Compound; System; Functional; Remark; Ionization energy [eV]
ZrTe2I2; 2D sheet; BLYP; -; 5.14
BiSb3Te6; sheet; PBE; -; 5.12
TeI; 2D sheet, +0.75% biaxial strain in its plane; PBE+D3; -; 5.08
WS2; 2D sheet; HSE06; -; 6.07
SnSSe; 2D sheet; PBEsol; -; 6.13
HgZnCl4; 2D sheet, +3% uniaxial strain in its plane, at right angles to a shortest lattice vector; revPBE; -; 7.62
WMoSe4; 2D sheet; PBE; -; 5.22
BiScTe3; 2D sheet; r²SCAN+D3(BJ); doubtful; 4.99
SnGeSe2; 2D sheet, +4% biaxial strain in its plane; revTPSS; doubtful; 5.08
Zn2PBr; 2D sheet, -1.5% uniaxial strain along a shortest lattice vector; revPBE+SOC; doubtful; 4.00
PtSe2; sheet, +2.4% biaxial strain in its plane; revPBE; -; 5.73
Sn3GeS8; 2D sheet, +3% uniaxial strain along a shortest lattice vector; PBEsol; -; 6.70
WSSe; 2D sheet; PBE; doubtful; 5.03
AlNbAs2Br2; sheet, +0.8% biaxial strain in its plane; HSE06@PBE; doubtful; 5.64
WSe2; 2D sheet, on the lattice of WS2; PBE0@PBE; -; 5.56
Sb2Se2Te; 2D sheet, +4.5% biaxial strain in its plane; PBEsol; doubtful; 5.22
PbS; 2D sheet, on the lattice of SnS; rev-vdW-DF2; -; 4.32
Nb2MoS5Se; 2D sheet; PBE; doubtful; 5.88
PtS2; 2D sheet, on the lattice of PtSe2; PBEsol; -; 6.22
HfZr2S6; 2D sheet, +3% uniaxial strain in its plane, at right angles to a shortest lattice vector; PBE; -; 6.32
WMoS4; sheet; LDA; -; 6.03
GeSSe; 2D sheet; PBE; doubtful; 5.65
SnGeBi4Te8; 2D sheet; PBEsol; -; 5.05
GaS; 2D sheet, +3% biaxial strain in its plane; HSE06@PBE; -; 6.58
CdBi2S4; 2D sheet; PBEsol; -; 6.19
MnBi2Te4; 2D sheet; WC; -; 4.85
MoSeTe; 2D sheet, +1.5% uniaxial strain in its plane, at right angles to a shortest lattice vector; HSE06@PBE; doubtful; 5.58
HfW2S3Se3; 2D sheet, +0.5% biaxial strain in its plane; PBEsol; doubtful; 5.68
Hf2SnS5Se; 2D sheet; PBEsol; -; 6.29
Hf4ZrSe10; sheet, +4.8% biaxial strain in its plane; HSEsol; -; 6.59
InGaS2; sheet, +1% uniaxial strain along a shortest lattice vector, other dimensions held; PBEsol; -; 6.19
W2Se3Te; 2D sheet, +2.25% uniaxial strain in its plane, at right angles to a shortest lattice vector, other dimensions held; PBE; doubtful; 5.21